Calculated properties

amorphous Al2O3 film with Mo(110) top and bottom electrodes and 6.2 × 10¹⁴ cm⁻² of extra oxygen, O atom (bonded to 2 Al at 1.75 to 1.83 Å and 1 Mo at 2.17 Å; bonded to the added Mo; 3.7 Å into the amorphous Al2O3 from the electrode's outer plane) at Mo on Al's site (1.9 Å into the amorphous Al2O3 from the electrode's outer plane) in a stack
functional: PBEsol ΔSCF on r2SCAN geometries
remark: atoms' shifts narrowly missed their lab check; one small model of the interface; the stack has a lower, rebuilt form; includes a wider rearrangement of the stack; the oxide's binding energies are probably too high
O 1s XPS peak position in binding energy (E_F = 0, calibrated to one measured peak): 530.81 eV

gas-phase reaction TaHF4 → TaHF3 + F
functional: ωB97M-V//PBE0-D3(BJ)
bond dissociation energy at 298 K (as an enthalpy): 578.8 kJ mol⁻¹
reaction Gibbs energy, Δ_rG, at T = 298 K and p = 1 bar: 534 kJ mol⁻¹
reaction Gibbs energy, Δ_rG, at T = 500 K and p = 1 bar: 502 kJ mol⁻¹
reaction Gibbs energy, Δ_rG, at T = 700 K and p = 1 bar: 471 kJ mol⁻¹

bare wurtzite ZnO(10-10), reaction ZnCl2(PEt3)* + 2 H* (on O) → Zn vacancy holding 2 H + ZnCl2(PEt3)(g) at a top Zn atom (originally bonded to 3 O), 1.34 nm² cell
functional: rev-vdW-DF2//r2SCAN+rVV10
remark: not checked against measurements; a state may be metastable
energy required for desorption of the etch product: 3.00 eV

CH3CHC(ad) → CH2CHC(ad) + H(ad) on β-Mo2N(001) (Mo/N-terminated)
functional: harmonic transition-state theory on optB88-vdW//rev-vdW-DF2
remark: the same calculation in rev-vdW-DF2 missed its lab check on barriers
log10 of the rate constant of the forward reaction in s⁻¹ at 200 °C: 5.4
log10 of the rate constant of the forward reaction in s⁻¹ at 300 °C: 6.7
log10 of the rate constant of the forward reaction in s⁻¹ at 400 °C: 7.6

gaseous VF3, name: vanadium trifluoride
functional: binary-encounter-Bethe (BEB) theory on Hartree-Fock orbitals with an ωB97M-V threshold
remark: not checked against measurements; Hartree-Fock's electronic state may differ from DFT's
maximum total electron-impact ionization cross section: 5.77 Å²
electron kinetic energy at the ionisation cross-section peak (E_peak): 124 eV

2H-WS2 (monolayer, free-standing), defect: NH_S
functional: HSE06
remark: such sites, shapes and spins missed their lab check
total spin magnetisation (q = 0): 0.0 Bohr magnetons

reaction Ta(N(CH3)2)4(NH3)* → Ta(N(CH3)2)4* + NH3* on N-terminated ε-TaN(10-11)
functional: RPBE//rev-vdW-DF2
activation barrier relative to the adsorbed reactant: 0.40 eV

atomic H adsorbed on InP(100)-(2×2), ending in P dimers with one H each, coverage 0.72 per nm²
functional: HSE06-D3//r2SCAN+rVV10
remark: not checked against measurements; the program warned about an electronic state; a self-trapped state could be lower; the gap nearly closes, so it's sensitive to the cell and method
E_ads (negative for stable adsorption): -1.46 eV
E_ads (vs. ½ H2): 0.80 eV

HfO2 [Pca21], vacancy of O next to a vacancy of O, charge -1, spin 1/2, on the O site with 4 Hf at a mean 2.18 Å and the O site with 4 Hf at a mean 2.18 Å, about C1 symmetry, nucleus: Hf with 5 O at 2.10 to 2.23 Å, with the most spin
functional: DD-PBE0 on HSE06 geometries
remark: this charge is never the stable one; the electron may be partly the host's own
N↑ − N↓ in the atom's Voronoi cell: 0.269 electrons

α-AlF3(01-12) with one extra AlF3 formula unit, reaction Al(C2H5)2* + F* + Zn(C2H5)2(g) → Al(C2H5)3* + ZnF(C2H5)(g) at the added Al atom (originally bonded to 5 F), 1.92 nm² cell
functional: HSE06-D3(BJ)//r2SCAN+rVV10
remark: not checked against measurements; a state may be metastable
ΔE_uptake of the ligand: 1.61 eV

transfer of CO from adsorbed Ru(CO) to the Ru(10-11) surface, leaving a Ru adatom
functional: harmonic transition-state theory on rev-vdW-DF2
remark: this method missed its lab check on barriers
log10 of the rate constant of the forward reaction in s⁻¹ at 200 °C: 10.7
log10 of the rate constant of the forward reaction in s⁻¹ at 300 °C: 11.1
log10 of the rate constant of the forward reaction in s⁻¹ at 400 °C: 11.4
log₁₀(k_−1/s⁻¹), reverse step, per site with θ = 1 for each reacting adsorbate, T = 300 °C: 10.2

rutile SnO2 [P42/mnm], Ga on Sn's site next to a vacancy of O, in its lowest form at each charge
functional: DD-r2SCAN
remark: its two charges lie on unlike sites or axes; not checked against measurements
transition level ε(+2/+1) measured from the VBM: 0.72 eV
dε(+2/+1)/dP, referenced to the VBM: -11 meV/GPa
pressure coefficient of the energy separation from the (+2/+1) level up to the CBM: 64 meV/GPa